At the r2SCAN meta-GGA level, the (010) surface plane of β-UCdO4 (7.1 Å film) shows an E_surf of 0.4 J/m2. According to GGA-PBEsol, BaCuNiF6 [C2] has an optical absorption threshold at 10 per micron of 4.861 eV, a spectral reflectance at 589 nm of 5.294 %, a refractive index at a wavelength of 589 nm of 1.597, a k at 589 nm of 0.015, a refractive index at a wavelength of 193 nm of 1.671 and a k at 193 nm of 0.209.